1. decomposition of adsorbed HCOOH to adsorbed HCO and adsorbed OH on Ru(0001) with 9.8 preadsorbed O atoms per nm², surface cell area 1.02 nm²: harmonic transition-state theory on RPBE//rev-vdW-DF2 (remark: the barrier may be too high, as the path starts above the reactants' lowest state; the layer rearranges into a higher form than its reference, and a lower one may exist; any barrier to entering the layer is left out) log10(reaction probability per collision from the gas) at 300 °C, site blocking by the layer ignored -14.4
2. gaseous MoCpCl3: ωB97X-D3(BJ) dipole moment μ 6.43 D
3. interstitial H near the Si3N4/Si(111) interface, 3.1 Å from interface 2 in a-Si3N4, bonded to 2 Si for q = +1 and to 1 Si for q = -1: TASK (remark: one site in one model; a metastable level in HSE06; the H stays a proton, with its electrons on the stack's own atoms; not converged with the cell's size; its depth differs with its charge; the same calculation in HSE06 missed its lab check) E(0/-1) − EV, with EV of Si 0.30 eV
4. α-AlF3(01-12), 5c site, reaction Al(tfac)3* → Al vacancy + Al(tfac)3(g) (tfac = trifluoroacetylacetonate) at a top Al atom (originally bonded to 5 F), 1.92 nm² surface cell: r2SCAN+rVV10 (remark: not checked against measurements; a state may be metastable; crowded by its periodic images) desorption energy (E_des) of the etch product 3.63 eV
5. diamond cubic silicon, defect pair of an interstitial H atom and substitutional Ag (H_{i}–Ag_{Si}), ground-state structure at each charge state q: DD-r2SCAN defect relaxation volume in charge state +1 at EF = E_VBM 9.3 Å³, trace of the relaxation volume tensor for q = +1, EF at the CBM 6.6 Å³, lower bound over defect orientations of the formation energy change per unit tensile biaxial strain in the (001) plane, charge +1, Fermi level at VBM -185 meV/%, largest (most positive) strain derivative of the formation energy among defect orientations, (001) biaxial tension, charge state +1, Fermi level at the valence band maximum 7 meV/%, lowest slope of formation energy vs. tensile strain among defect orientations, uniaxial stress along [110], charge +1, Fermi level at the valence band maximum -136 meV/%, max ∂E_form/∂ε for [110] uniaxial stress, tension positive, maximum taken over orientations, charge state q = +1, εF = VBM 46 meV/%
6. hexagonal Al3Ir (#194), free-standing wire, 0.45 nm across and running along [0001],, 8 atoms/cell, cell formula Al6Ir2, 300 K, I ∥ wire axis: DFT-r2SCAN (remark: not checked against measurements; partly reconstructed from the ideal cut; magnetic here, unlike the bulk, perhaps spuriously; another spin state competes) ballistic Landauer conductance 1.86 G₀, ballistic conductance per unit cross-sectional area 0.912 ×10¹⁵ S/m², ballistic conductance per area normalized to the bulk value 2.74, conductivity normalised by its bulk value at the same constant τ 3.53, G↑/(G↑ + G↓) in the ballistic limit (↑ = majority spin) 46 %
7. P* adlayer on Al/Cu-terminated θ-CuAl2(101), surface cell area 1.41 nm²: rev-vdW-DF2 work function at an adsorbate density of 0.7 nm⁻² 4.58 eV, mean Bader charge per adsorbate at 0.7 per nm² -1.77 e, work function at an adsorbate density of 2.1 nm⁻² 4.53 eV, mean Bader charge per adsorbate at 2.1 per nm² -1.75 e, work function at an adsorbate density of 4.3 nm⁻² 4.48 eV, mean Bader charge per adsorbate at 4.3 per nm² -1.72 e
8. (110) MgF2 surface, ligand transfer F* + B(CH3)3 → CH3* + BF(CH3)2, which hands CH3 to a top Mg atom (originally bonded to 5 F), 1.58 nm² surface cell: transition-state theory on r2SCAN+rVV10 (remark: this method missed its lab check on barriers; a lower path may exist; the products lie above the transition state) log10 of the rate constant (s⁻¹) from the adsorbed state at 150 °C -12.6, log10 of the rate constant (s⁻¹) from the adsorbed state at 250 °C -7.7, log10 of the rate constant (s⁻¹) from the adsorbed state at 350 °C -4.3
9. the gas-phase dissociation CrO2H(NMe2) → CrO2H + NMe2: CCSD(T)//ωB97X-D3(BJ) (remark: not checked against measurements; some of this molecule's thresholds have a large triples correction) bond dissociation energy (BDE) at 0 K 3.81 eV
10. Zn diffusion in bulk Ir: DFT-PBEsol (remark: the same calculation in r2SCAN missed its lab check) substitutional Zn energy relative to the most stable Zn site there 0.00 eV, energy of the Zn–vacancy pair on the Ir lattice sites above the Zn ground-state configuration there 1.88 eV
11. cubic aluminum antimonide (AlSb) (#216), substitutional Ga on the Al site at the Al-core 90° Shockley partial, Burgers vector 1/6⟨112⟩, line along ⟨110⟩, glide plane (111), core structure: glide set, with the double-period reconstruction, one defect per 17.5 Å of line: dielectric-dependent r2SCAN hybrid on r2SCAN geometries (remark: the same calculation in r2SCAN missed its lab check in Si) Eb to the dislocation (q = 0, Eb > 0 attractive) 0.22 eV
12. the aqueous cleavage of the Si-N bond of Si(OH)3-NH2 (a cluster model of silicon nitride) by HF, 1 further explicit water, etchant at 1 mol/L, associative path: ωB97M-V/C-PCM//B3LYP-D4 (remark: this method missed its lab check) complexation free energy at 25 °C (reactant complex minus separated reactants) 14.0 kJ/mol, G(TS1) − G(separated reactants) for Si–F formation at 25 °C 33.7 kJ/mol, free energy ΔG of the reaction intermediate referenced to infinitely separated reactants (adduct, 25 °C) -49.5 kJ/mol, ΔG(isolated reactants → transition state 2) for cleavage of the Si–N bond at 25 °C -36.5 kJ/mol, ΔG of the product complex vs. separated reactants (25 °C) -43.8 kJ/mol
13. θ-Al2O3 (C2/m), N on O's site next to interstitial H, charge -1, spin 1/2, on the O site with 3 Al at a mean 1.83 Å, about Cs symmetry, nucleus: O with 3 Al at 1.79 to 1.86 Å, 2.39 Å from the atom with the most spin, mean of 2 alike: DFT-HSE06 (remark: this charge is never the stable one) p-orbital spin population in the atom's PAW sphere 0.020 electrons
14. amorphous In-Ga-Zn oxide (In:Ga:Zn = 2:1:2), O atom (of a hydroxyl; neighbours Zn at 2.07 Å (which has 4 O), In at 2.13 Å (6 O), In at 2.19 Å (5 O); H at 0.998 Å; 1.0 Å from the defect) at interstitial H (charge +1; as a hydroxyl; nearest metals Zn at 2.4 Å, Zn at 2.4 Å, In at 2.5 Å, In at 2.6 Å and Ga at 2.7 Å), 1 eV broadening, energy scale calibrated to ZnO's measured peak: r2SCAN with a full core hole (remark: such values missed their lab check; a learned potential made the glass) onset energy of the oxygen K-edge NEXAFS spectrum at the 0.25 Mb level 533.90 eV, center of gravity of the O K-edge absorption from 528 to 548 eV 539.61 eV, energy position of peak 1 of 3 in the O K-edge X-ray absorption near-edge structure 535.3 eV, E_peak (O K-edge XAS, 2nd of 3 peaks) 539.0 eV, energy of the 3rd of 3 peaks in the O K-edge XAS spectrum 546.6 eV
15. Rh interstitial in a-Nb2O5, q = +2, midgap Fermi level, mean over the most stable site in each supercell: HSE06 on r2SCAN geometries (remark: not checked against measurements; a learned potential made the glass) dissolution energy with respect to a free Rh atom -4.72 eV
16. oxidation of the Si–Si bond in the silicon cluster model SiF3–SiH2SiH3 by aqueous peracetic acid, explicit solvation by 3 extra waters, 1 molar etchant, oxidation in more than one elementary step: ωB97M-V/SMD//B3LYP-D4 (remark: this method missed its lab check) effective activation Gibbs energy at 25 °C (maximum rise above the lowest preceding minimum, reactants included) 47.3 kJ/mol, log₁₀(k_TST/s⁻¹) per bond (25 °C, [etchant] = 1 M) 4.5, log_10 of the per-bond second-order Eyring rate constant (M⁻¹ s⁻¹) at 25 °C in the dilute limit 4.5